Relaxed structures from a DFT study of Mo substituting for W at the (114)[1-10] symmetric tilt grain boundary in C11b WSi2

They can include metastable forms and reference structures, such as a clean host or a free molecule. Learned potentials proposed many of the starting structures, and made any amorphous part.

A slab (MoSi96W47), relaxed in r2SCAN with the first 24 atoms held:
144
Lattice="6.8128 -5.9878 0 6.8128 5.9878 0 0 0 37.21" pbc="T T F"
Si 1.984 0.124 16.901
Si 6.526 0.124 16.901
Si 11.068 0.124 16.901
Si 6.538 -2.527 17.208
Si 4.267 3.461 17.208
Si 8.809 3.461 17.208
W 6.48 -5.102 17.763
W 4.209 0.886 17.763
W 8.751 0.886 17.763
Si 4.564 -1.54 18.155
Si 9.106 -1.54 18.155
Si 6.835 4.448 18.155
Si 7.688 -3.392 19.041
Si 5.416 2.596 19.041
Si 9.958 2.596 19.041
W 2.389 -0.975 19.374
W 6.931 -0.975 19.374
W 11.473 -0.975 19.374
Si 2.749 1.519 19.88
Si 7.291 1.519 19.88
Si 11.833 1.519 19.88
Si 4.812 -1.76 20.519
Si 9.355 -1.76 20.519
Si 7.083 4.228 20.519
Si 6.558 -5.496 6.494
Si 4.28 0.491 6.494
Si 8.825 0.484 6.496
W 2.012 0.804 7.525
W 6.55 0.809 7.516
W 11.098 0.808 7.517
Si 1.99 -1.67 7.928
Si 6.521 -1.655 7.926
Si 11.085 -1.656 7.927
Si 6.551 -4.011 8.271
Si 4.272 1.976 8.271
Si 8.818 1.961 8.277
W 4.263 -0.766 8.924
Mo 8.812 -0.775 8.928
W 6.546 5.221 8.923
Si 4.273 -3.31 9.293
Si 8.815 -3.321 9.311
Si 6.543 2.677 9.293
Si 1.999 0.069 9.89
Si 6.547 0.069 9.881
Si 11.078 0.069 9.882
W 6.542 -2.484 10.414
W 4.272 3.503 10.414
W 8.814 3.503 10.413
Si 6.539 -5.044 10.833
Si 4.273 0.944 10.833
Si 8.813 0.942 10.832
Si 8.813 -1.636 11.347
Si 4.271 -1.639 11.351
Si 6.542 4.348 11.35
W 8.813 -4.192 11.866
W 6.543 1.797 11.863
W 11.084 1.797 11.863
Si 2 -0.768 12.361
Si 6.542 -0.768 12.358
Si 11.083 -0.768 12.358
Si 6.543 -3.346 12.844
Si 4.271 2.642 12.844
Si 8.813 2.64 12.845
W 4.27 0.079 13.334
W 8.812 0.08 13.333
W 13.354 0.079 13.334
Si 4.269 -2.494 13.857
Si 8.811 -2.493 13.857
Si 6.54 3.494 13.857
Si 2.001 0.923 14.331
Si 6.542 0.923 14.329
Si 11.085 0.923 14.329
W 1.998 -1.629 14.84
W 6.54 -1.629 14.841
W 11.082 -1.629 14.841
Si 6.549 -4.224 15.322
Si 4.278 1.764 15.322
Si 8.82 1.764 15.322
Si 4.258 -0.766 15.773
Si 8.8 -0.766 15.773
Si 6.529 5.222 15.773
W 4.295 -3.345 16.298
W 8.837 -3.345 16.299
W 6.566 2.643 16.298
W 7.211 -5.22 20.923
W 4.94 0.768 20.923
W 9.482 0.768 20.923
Si 7.104 -2.66 21.407
Si 4.833 3.327 21.407
Si 9.375 3.328 21.407
Si 2.624 -0.077 21.88
Si 7.166 -0.077 21.88
Si 11.708 -0.077 21.88
W 4.872 -3.504 22.367
W 9.413 -3.504 22.367
W 7.143 2.483 22.367
Si 4.889 -0.914 22.922
Si 9.43 -0.914 22.922
Si 7.16 5.073 22.922
Si 7.148 -4.354 23.365
Si 4.877 1.634 23.365
Si 9.419 1.634 23.365
W 2.62 -1.787 23.859
W 7.162 -1.787 23.859
W 4.891 4.2 23.859
Si 2.612 0.772 24.374
Si 7.154 0.772 24.374
Si 11.696 0.772 24.374
Si 4.887 -2.641 24.848
Si 9.429 -2.641 24.848
Si 7.158 3.347 24.848
W 0.344 -0.066 25.353
W 4.886 -0.066 25.353
W 9.428 -0.066 25.353
Si 7.158 -3.502 25.863
Si 4.887 2.486 25.863
Si 9.429 2.486 25.863
Si 2.615 -0.917 26.383
Si 7.157 -0.917 26.383
Si 11.699 -0.917 26.383
W 2.618 1.643 26.795
W 7.16 1.643 26.795
W 11.701 1.643 26.795
Si 4.887 -1.793 27.328
Si 9.429 -1.793 27.328
Si 7.158 4.195 27.328
Si 7.158 -5.172 27.926
Si 4.887 0.816 27.926
Si 9.429 0.816 27.926
W 7.158 -2.63 28.288
W 4.887 3.357 28.288
W 9.429 3.357 28.288
Si 2.618 0.112 28.947
Si 7.16 0.111 28.946
Si 11.702 0.111 28.946
Si 4.886 -3.528 29.289
Si 9.427 -3.528 29.289
Si 7.155 2.459 29.289
W 4.892 -1.057 29.692
W 9.434 -1.057 29.692
W 7.163 4.93 29.692
Si 2.622 -1.385 30.716
Si 7.164 -1.386 30.716
Si 11.705 -1.385 30.716
